Computed values

Compound  Symmetry  Case  Theory  Remark  Isotropic ³³S hyperfine coupling a [MHz]  Axial ³³S hyperfine coupling b (A∥ = a + 2b) [MHz]
wurtzite AlN  P63mc  S on N's site next to a vacancy of Al, charge +1, spin 3/2, about Cs symmetry, nucleus: S with 3 Al at 2.26 to 2.30 Å, part of the defect, 2.93 Å from the atom with the most spin  HSE06  the ground state is unsure; the isotropic part lacks core polarization  33.3  3.46